DFT results

| compound | system | method | remark | result |
|---|---|---|---|---|
| chlorine-terminated Si(001)-2×1 surface | reaction GeH2(g) + Cl* → GeH2Cl* (insertion in a surface bond) at a surface Ge atom next to Si, cell cross-section 2.36 nm² parallel to the surface | transition-state theory on rev-vdW-DF2//r2SCAN+rVV10 | not checked against measurements; a barrierless path may exist | log₁₀ of the first-order rate constant for reaction from the adsorbed state, in s⁻¹, at 800 °C 12.1; log₁₀ of the first-order rate constant for reaction from the adsorbed state, in s⁻¹, at 1000 °C 12.2 |
| Si(100)-(2×1), with one OH and one H on each dimer, and every OH on the same side of the row | reaction O-H* + O-MoO2Cl* → (O)2MoO2* + HCl (later ligand exchange; following O-H* + MoO2Cl2 → O-MoO2Cl* + HCl; the grafted Mo is bonded to one O of the surface), 1.18 nm² cell | transition-state theory on ωB97M-V//r2SCAN+rVV10 | r2SCAN+rVV10 missed its lab check on barriers | log10 of k in 1/s for the activated step at a temperature of 100 °C 0.9; log10 of k in 1/s for the activated step at a temperature of 200 °C 3.2; log10 of k in 1/s for the activated step at a temperature of 300 °C 4.7; log10 of k in 1/s for the activated step at a temperature of 400 °C 5.8 |
| SiO2(0001) (α-quartz) with a surface hydroxyl density of 9.7 nm⁻² in the form of geminal silanols | etch step (*O)2Si(OH)2 + HF(g) + H2O(g) → (*O)2SiF(OH) + H2O(g) + H2O(g) (HF replacing OH, with H2O as the proton's relay), simulation cell with a 1.44 nm² cross-section parallel to the surface | transition-state theory on ωB97M-V//r2SCAN+rVV10 | r2SCAN+rVV10 missed its lab check on barriers; the products lie above the transition state | log10 of the first-order rate constant in s⁻¹ for reaction of the adsorbed reactant at 25 °C -2.0; log10 of the first-order rate constant in s⁻¹ for reaction of the adsorbed reactant at 250 °C 3.5; log10 of the first-order rate constant in s⁻¹ for reaction of the adsorbed reactant at 600 °C 6.3 |